First-principles data

According to HSE06, interstitial hydrogen near the interface between HfO₂ and Ge(001) (0.2 Å into the amorphous HfO2 from interface 1, the upper (001) face of Ge against HfO2, bonded to 1 O at charge +1, bonded to 1 O at charge -1) (remark: one site in one model; one charge is only metastable; includes a wider rearrangement of the stack; the H stays a proton, with its electrons on the stack's own atoms; not converged with the cell's size; this method missed its lab check; includes rebonding) has a ΔQ (+1/-1) of 36.9 amu^½ Å.